Calculated properties

- c-elemental silicon, Au-S pair (Au_Si–S_Si), charge +1, spin 1, about C3v symmetry, nucleus: Si with 4 Si at 2.35 to 2.36 Å, 7.7 Å from the atom with the most spin, mean of 6 alike: HSE06 (remark: the ground state is unsure) Voronoi atomic spin population ρ 0.015 electrons, PAW-sphere s spin population of the atom 0.001 electrons, p-orbital spin population in the atom's PAW sphere 0.006 electrons, d-orbital spin population in the atom's PAW sphere 0.001 electrons
- GaN(0001) with three F for every four top Ga atoms, top Ga atom (originally bonded to 3 N and 3 F) carrying 1 NMe2 (the surface has 1 F fewer), 1.40 nm² cell: r2SCAN+rVV10 (remark: the polar slab has an unscreened field) Bader net atomic charge (NAC) of Ga 1.68 e, sum of the Bader charges of the ligands -0.37 e, Ga atom outward displacement 0.01 Å, shortest surface bond of the Ga atom 1.97 Å, number of surface bonds retained by the Ga atom 3
- W_Si close to the SiO2–Si3N4 interface, 1.2 Å into the amorphous SiO2 from interface 2, at a site bonded to 1 N + 3 O: TASK (remark: one site in one model; a metastable level in HSE06; includes a wider rearrangement of the stack; the same calculation in HSE06 missed its lab check) (0/-1) charge transition level above the VBM of amorphous Si3N4 3.38 eV
- Cu2Al3 intermetallic in P-3m1, #164, random distribution of Cu on the Al sublattice, 6.0 per 100 lattice sites, or 10% of the Al sites, atoms at rest, averaged over directions: r2SCAN + Kubo-Greenwood on PBEsol geometries residual (zero-temperature) resistivity 13.8 uOhm cm, ratio of residual resistivity ρ0 to defect content 2.3 μΩ cm per % of sites
- monoclinic zirconium(IV) oxide, Y-Y pair (Y_Zr–Y_Zr), charge -1, spin 1/2, about C1 symmetry, nucleus: Y with 7 O at 2.18 to 2.32 Å, part of the defect, 2.27 Å from the atom with the most spin: HSE06 (remark: this charge is never the stable one; the isotropic part lacks core polarization) ⁸⁹Y HFC principal value (smallest in magnitude) 4.37 MHz, ⁸⁹Y principal hyperfine coupling constant (intermediate in magnitude) 4.81 MHz, ⁸⁹Y hyperfine A-tensor eigenvalue of largest magnitude 5.23 MHz
- rutile tin(IV) oxide, N-Sb pair (N_O–Sb_Sn), charge +1, spin 1/2, about Cs symmetry, nucleus: Sn with 6 O at 2.05 to 2.09 Å, 4.71 Å from the atom with the most spin: r2SCAN on HSE06 geometries (remark: the isotropic part lacks core polarization) Fermi contact term of the ¹¹⁹Sn hyperfine interaction 22.1 MHz, A_dip(¹¹⁹Sn) (A∥ = A_iso + 2A_dip) 0.70 MHz
- 2H-moly disulfide in P6_3/mmc, #194, Ti-H pair (Ti_Mo–H_i), 2H polytype, at the measured lattice, charge -1, Cs symmetry, local vibrational mode: the 2nd highest of 3, a bend or wag of H across its bond to S: r2SCAN (remark: the structure may be metastable in r2SCAN) mode kinetic energy fraction on the defect H 0.78, fractional contribution to the kinetic energy of the mode from one sulfur atom located 1.35 Å from the defect hydrogen 0.18, fractional contribution to the mode kinetic energy from a Ti atom in the neighbourhood of the defect 0.03, angle between the c axis and the displacement of the defect H atom 76 °
- O vacancy near the interface of amorphous HfO2 on single-layer WS2, 2.2 Å into the amorphous HfO2 from interface 2, at a site bonded to 3 Hf, Fermi level at the VBM of monolayer WS2, against O2 molecules: HSE06+D3(BJ) (remark: one site in one model; a lower structure may be missing; not checked against measurements) defect formation energy in charge state +2 0.10 eV
- vapor-phase ligand metathesis of SnHCl3 with SiH4 giving SnH2Cl2 and SiH3Cl: CCSD(T)//ωB97X-D3(BJ) (remark: not checked against measurements) ΔrH(298 K) -5.2 kJ mol⁻¹
- tantalum(III) nitride (TaN) in Fm-3m, #225, unsupported 1.91-nm-thick nanosheet with (111) faces, made, 15 atomic layers, both faces Ta-terminated: r2SCAN (remark: not checked against measurements) E − E_bulk per atom (0 K, μ of excess atoms set to that of metallic Ta) 0.174 eV/atom, E_excess/A_nominal at 0 K (surplus atoms vs. metallic Ta) 2.49 J m-2
- amorphous indium gallium oxide with an atomic In:Ga ratio of 1:2, O atom (bonded to 3 Ga; 3.45 Å from the defect) at an O vacancy (charge 0; the missing O was bonded to 3 Ga; nearest metals Ga at 1.5 Å, In at 2.2 Å, Ga at 2.8 Å, Ga at 2.9 Å and Ga at 3.4 Å): r2SCAN (remark: not checked against measurements; a learned potential made the glass; with the core hole its sign may differ) initial-state O 1s core-level binding energy shift relative to the O average in the defect-free film 0.65 eV, initial-state O 1s core-level binding energy shift relative to the same atom in the defect-free structure 0.26 eV
- bare Ge(100), with buckled dimers (p(2×2)), one impact of a neutral 50 eV Ar atom, incident along the normal, aimed at a point 0.1 Å from the middle of the widest gap between the top atoms, on a line that passes 1.88 Å from Ge 1.6 Å below the top and 0.26 Å from Ge 3.0 Å below the top, slab at 0 K: r2SCAN (remark: not checked against measurements; not converged with the k-mesh; one trajectory, not a mean; too near zero to tell its sign) ΔE from the pre-impact slab and free projectile to the relaxed slab and everything that left it, at rest 0.36 eV